First-principles data

crystal & space group & case & functional & remark & result \\
\hline
α-Al2O3 & R-3c & As on O's site, charge +1, atom: Al with 4 O at 1.73 to 2.21 Å and 1 As at 2.21 Å, 2.2 Å from the defect & PBEsol ΔSCF on r2SCAN geometries & such values missed their lab check, which had only other elements & Al 2p BE shift vs. pristine crystal -0.34 eV \\
wurtzite AlN & P6$_{3}$mc & H$_{\mathrm{i}}$ center, charge +1, atom: Al with 4 N at 1.83 to 2.09 Å and 3 Al at 2.59 Å, 2.0 Å from the defect & HSE06 ΔSCF on r2SCAN geometries & such values missed their lab check, which had only other elements & Al 2p BE shift vs. pristine crystal 0.96 eV \\
amorphous Al$_{2}$O$_{3}$ on an amorphous SiO$_{2}$ substrate & - & Al atom (bonded to 1 H at 1.62 Å and 3 O at 1.73 to 1.82 Å; bonded to the added H; 4.6 Å into the amorphous Al2O3 from the interface) at interstitial H (charge -1; 5.4 Å into the amorphous Al2O3 from the interface) in a stack & HSE06 ΔSCF & atoms' shifts narrowly missed their lab check; one small model of the interface; includes a wider rearrangement of the stack; atoms move off their sites; the frozen core made Al's shifts 12% off in test molecules & Al 2p core-level shift relative to the same atom in the defect-free structure -1.27 eV \\